DFT results

* Rh (space group Fm-3m), adsorbed atomic O on the (111) surface, unreconstructed, with the A step (close-packed, with a square microfacet), on the vicinal (557) surface with terraces 13.1 Å wide, one O per 8.0 Å of step, with O at the step, in an hcp hollow, bonded to 2 Rh of the terrace and 1 Rh of the step's foot: PBEsol (remark: not checked against measurements; on a coarse k-mesh; may be a saddle) E − E(most stable step site) 0.50 eV
* cubic Cu (space group Fm-3m), O atom adsorption on the (111) surface, non-reconstructed (332) vicinal, 11.7 Å terraces separated by close-packed type-B steps with triangular microfacets, O at the step in 1-fold coordination with edge Cu, O–O spacing 7.6 Å along the step: PBEsol (remark: not checked against measurements; on a coarse k-mesh; may be a saddle) E − E(most stable step site) 2.00 eV